DFT results

1. strontium titanium trioxide in R-3c, No. 167, Nb-on-Ti substitution (Nb(Ti)): r2SCAN with HSE06 band edges (remark: By its imaginary polar vibration the perfect crystal would distort at 0 K, and these numbers are for the undistorted form) ε(+/0) − E_v 3.40 eV, E_c − ε(+/0) 0.00 eV